Calculated properties

When a neutral Mg-on-Ga antisite defect (site 1 of 2) in MgZrGa6 (space group P4/mmm) (simulation box of 32 atoms) is calculated with GGA-PBEsol, the DOS near E_F (about ±0.4 eV) is 0.367 states/eV per atom.
When S substituting for Se in CuAl2Se4 (space group I-42m) (1 out of 20) is calculated with HSE, the DOS near E_F (about ±0.4 eV) is 0.374 states/eV per atom.